Computed values

| Crystal | Space group | Method | Result |
|---|---|---|---|
| RuLaGe | P4/nmm | r2SCAN meta-GGA | n(Ge 4s) per atom summed over filled states 1.3; band center ε_4s − E_F of occupied Ge states -9.00 eV; n(Ge 4p) per atom summed over filled states 2.8; band center ε_4p − E_F of occupied Ge states -3.00 eV |
| HgCd5Br12 | C2/m | r²SCAN+rVV10 | n(Hg 5d) per atom summed over filled states 10; occupied Hg 5d band center relative to the valence band maximum -5.39 eV; n(Cd 4d) per atom summed over filled states 10; occupied Cd 4d band center relative to the valence band maximum -7.10 eV; n(Br 4p) per atom summed over filled states 5.6; occupied Br 4p band center relative to the valence band maximum -1.52 eV |
| CdCa2BaS4 | Cmcm | r²SCAN+rVV10 | n(Ba 5p) per atom summed over filled states 6.0; occupied Ba 5p band center relative to the valence band maximum -12.14 eV; n(Cd 4d) per atom summed over filled states 10; occupied Cd 4d band center relative to the valence band maximum -8.00 eV; n(S 3p) per atom summed over filled states 5.4; occupied S 3p band center relative to the valence band maximum -1.53 eV |
| Co(HSeO3)2·2H2O | P21/c | r²SCAN+U+rVV10 | n(O 2p) per atom summed over filled states 4.9; occupied O 2p band center relative to the valence band maximum -3.83 eV |
| AuRb5O2Se | P4/mmm | r²SCAN+rVV10 | n(Rb 4p) per atom summed over filled states 6.0; occupied Rb 4p band center relative to the valence band maximum -11.38 eV; n(Au 5d) per atom summed over filled states 9.4; occupied Au 5d band center relative to the valence band maximum -3.51 eV; n(O 2p) per atom summed over filled states 5.3; occupied O 2p band center relative to the valence band maximum -1.91 eV |
| SbPO4 | P21/m | r²SCAN+rVV10 | n(O 2p) per atom summed over filled states 5.0; occupied O 2p band center relative to the valence band maximum -3.48 eV |
| VFe3Se4 | P-4 | r2SCAN meta-GGA | n(Fe 3d) per atom summed over filled states 6.5; occupied Fe 3d band center relative to the valence band maximum -2.83 eV; n(V 3d) per atom summed over filled states 4.0; occupied V 3d band center relative to the valence band maximum -1.97 eV; n(Se 4p) per atom summed over filled states 4.7; occupied Se 4p band center relative to the valence band maximum -3.88 eV |
| InMnRbCl4 | P21/m | r²SCAN+U+rVV10 | n(In 5p) per atom summed over filled states 0.9; n(Cl 3p) per atom summed over filled states 5.6; occupied Cl 3p band center relative to the valence band maximum -2.61 eV |
| Y3Pd3Ga8 | C2/m | r2SCAN meta-GGA | n(Ga 4p) per atom summed over filled states 2.2; band center ε_4p − E_F of occupied Ga states -3.45 eV |
| PtRh3V12 | Pmmm | r2SCAN meta-GGA | n(V 3d) per atom summed over filled states 3.9; band center ε_3d − E_F of occupied V states -1.91 eV; n(Rh 4d) per atom summed over filled states 8.2; band center ε_4d − E_F of occupied Rh states -3.84 eV; n(Pt 5d) per atom summed over filled states 8.7; band center ε_5d − E_F of occupied Pt states -5.08 eV |
| ZrPdF6 | P-31c | r2SCAN meta-GGA | n(Pd 4d) per atom summed over filled states 8.2; occupied Pd 4d band center relative to the valence band maximum -1.24 eV; n(Zr 4d) per atom summed over filled states 1.5; occupied Zr 4d band center relative to the valence band maximum -4.39 eV; n(F 2p) per atom summed over filled states 5.6; occupied F 2p band center relative to the valence band maximum -3.42 eV |
| Ga2PdY | Cmcm | r2SCAN meta-GGA | n(Ga 4p) per atom summed over filled states 2.2; band center ε_4p − E_F of occupied Ga states -2.85 eV |